Simulation summary

1. HfCp(NH)Cl adsorbed on Hf/N-terminated HfN(100): rev-vdW-DF2 Hf-Cl bond length of the adsorbed species 2.52 Å, Hf-N bond length of the adsorbed species 2.01 Å